DFT results

AlGa7C2O8 (space group P1); PBEsol; formation energy referenced to the Cmc21 phases of Al4CO4 and Ga4CO4 2.914 meV/atom